Computed values

## Hf2Ru3Ir3 in #47, Ir-193 Moessbauer spectrometry
DFT (r2SCAN) results
mean IS (vs. metallic Ir): 1.00 mm/s

## Y3Ir3Al in #63, Ir-193 Moessbauer spectrometry
DFT (r2SCAN) results
mean IS (vs. metallic Ir): 1.60 mm/s

## La3Ir4Al7 in #12, Ir-193 Moessbauer spectrometry
DFT (r2SCAN) results
mean IS (vs. metallic Ir): 1.27 mm/s

## Nb3MnIr4 in #51, Ir-193 Moessbauer spectrometry
DFT (r2SCAN) results
mean IS (vs. metallic Ir): 1.04 mm/s

## Ti5Ir3 in P4/mmm, 193Ir Mössbauer spectrum
DFT (r2SCAN) results
mean IS (vs. metallic Ir): 1.37 mm/s

## CoRuIr6 in #123, Ir-193 Moessbauer spectrometry
DFT (r2SCAN) results
mean IS (vs. metallic Ir): 0.41 mm/s

## Ba4SrIr3O12 in #12, Ir-193 Moessbauer spectrometry
DFT (r2SCAN) results
mean IS (vs. metallic Ir): -0.22 mm/s

## Ti2FeNiIr2Ga2 in P-4m2, 193Ir Mössbauer spectrum
DFT (r2SCAN) results
mean IS (vs. metallic Ir): 0.83 mm/s

## V2RuIr5 in #55, Ir-193 Moessbauer spectrometry
DFT (r2SCAN) results
mean IS (vs. metallic Ir): 0.85 mm/s

## BiGaIr2S6 in #11, Ir-193 Moessbauer spectrometry
DFT (r2SCAN) results
mean IS (vs. metallic Ir): -0.79 mm/s

## Ir2Ga in #12, Ir-193 Moessbauer spectrometry
DFT (r2SCAN) results
mean IS (vs. metallic Ir): -0.41 mm/s

## ScTi5Ir6 in #71, Ir-193 Moessbauer spectrometry
DFT (r2SCAN) results
mean IS (vs. metallic Ir): 1.26 mm/s

## Sc6RuIr5 in #65, Ir-193 Moessbauer spectrometry
DFT (r2SCAN) results
mean IS (vs. metallic Ir): 1.14 mm/s

## Ca3Ir8B6 in #69, Ir-193 Moessbauer spectrometry
DFT (r2SCAN) results
mean IS (vs. metallic Ir): 0.14 mm/s

## Sr2Ir3CuSb4 in #115, Ir-193 Moessbauer spectrometry
DFT (r2SCAN) results
mean IS (vs. metallic Ir): -0.26 mm/s

## Y2NbIr4Ga3 in P-4m2, 193Ir Mössbauer spectrum
DFT (r2SCAN) results
mean IS (vs. metallic Ir): 0.82 mm/s

## La2Ir3Sn5 in Cmc21, 193Ir Mössbauer spectrum
DFT (r2SCAN) results
mean IS (vs. metallic Ir): -0.18 mm/s

## CoIr2 in #63, Ir-193 Moessbauer spectrometry
DFT (r2SCAN) results
mean IS (vs. metallic Ir): 0.51 mm/s

## Y2Ir3ZnGe4 in #115, Ir-193 Moessbauer spectrometry
DFT (r2SCAN) results
mean IS (vs. metallic Ir): 0.39 mm/s

## CoRhIr2 in Cm, 193Ir Mössbauer spectrum
DFT (r2SCAN) results
mean IS (vs. metallic Ir): 0.59 mm/s

## Ti6Ir5Pd in #12, Ir-193 Moessbauer spectrometry
DFT (r2SCAN) results
mean IS (vs. metallic Ir): 1.31 mm/s

## La2Ir4BiSb3 in #115, Ir-193 Moessbauer spectrometry
DFT (r2SCAN) results
mean IS (vs. metallic Ir): -0.67 mm/s

## Ir5Al in #65, Ir-193 Moessbauer spectrometry
DFT (r2SCAN) results
mean IS (vs. metallic Ir): 0.06 mm/s

## Mg4Ir7As6 in #229, Ir-193 Moessbauer spectrometry
DFT (r2SCAN) results
mean IS (vs. metallic Ir): -1.02 mm/s

## Ti4VIr5 in #47, Ir-193 Moessbauer spectrometry
DFT (r2SCAN) results
mean IS (vs. metallic Ir): 1.24 mm/s

## Ca2Ir3AgGe4 in #115, Ir-193 Moessbauer spectrometry
DFT (r2SCAN) results
mean IS (vs. metallic Ir): 0.54 mm/s

## MgFeIr6 in #123, Ir-193 Moessbauer spectrometry
DFT (r2SCAN) results
mean IS (vs. metallic Ir): 0.41 mm/s

## La2MgIr3As4 in P-4m2, 193Ir Mössbauer spectrum
DFT (r2SCAN) results
mean IS (vs. metallic Ir): -0.31 mm/s

## Hf2Ir5Si3 in #36, Ir-193 Moessbauer spectrometry
DFT (r2SCAN) results
mean IS (vs. metallic Ir): -0.15 mm/s

## Zr2FeCoIr2Al2 in #115, Ir-193 Moessbauer spectrometry
DFT (r2SCAN) results
mean IS (vs. metallic Ir): 0.96 mm/s

## Sc6Ir5Ag in #71, Ir-193 Moessbauer spectrometry
DFT (r2SCAN) results
mean IS (vs. metallic Ir): 1.36 mm/s

## ScIr6Si4 in #187, Ir-193 Moessbauer spectrometry
DFT (r2SCAN) results
mean IS (vs. metallic Ir): -0.46 mm/s